DFT results

crystal & symmetry & case & functional & remark & result \\
\hline
BAs & F-43m & substitutional Y solute on the B site at a coherent (111) twin boundary, rotation twin, charge state 0, relative to the same site in the bulk & r2SCAN (VASP) & not checked against measurements & relative energy of the site in a hexagonally stacked layer 1.1 Å from the fault centre towards the anion-terminated face 0.014 eV; site energy at 1.7 Å from the fault center toward the cation face (cubic stacking) -0.233 eV; E_site (cubic stacking, 3.8 Å from the fault midplane toward the anion face) 0.146 eV; site energy at 4.5 Å from the fault center toward the cation face (cubic stacking) 0.028 eV; E_site (cubic stacking, 6.6 Å from the fault midplane toward the anion face) 0.007 eV \\
Cu & Fm-3m & foreign Zn atom on the (111) crystal face, unreconstructed Cu(557), A steps ({100} microfacets), 12.4 Å wide terraces, 1 Zn atom per 7.6 Å of step edge, with respect to Zn replacing a first-layer Cu atom in the middle of the terrace & RPBE on rescaled PBEsol geometries & not checked against measurements & site energy for substitution of a step-edge Cu atom -0.04 eV; E_site (solute replacing top-layer Cu at the step foot) 0.08 eV; relative energy of the step-bound adatom configuration (additional Cu atom taken at the bulk energy per atom) 0.08 eV; terrace adatom site energy E_site (bulk reference for the extra host Cu atom) 0.49 eV \\